First-principles data

Q: What does HSE06-D3(BJ)//r2SCAN+rVV10 with a ωB97M-V cluster correction give for the etch step (*CH2)2(*O)SiF + HF(g) + H2O(g) → (*CH2)2SiF2 + *OH + H2O(g) (HF breaking the Si-O back bond, with H2O as the proton's relay; CH2 in place of two of the site's O neighbours) on α-cristobalite SiO2(101) with 4.9 single silanols per nm² (1.63 nm² cell) (remark: r2SCAN+rVV10 missed its lab check on barriers; a higher saddle may lie on the way; a lower path may exist; the saddle covers only a later part of the step; the saddle covers only part of the step)?
A: The reverse barrier (from the adsorbed products) is 1.75 eV.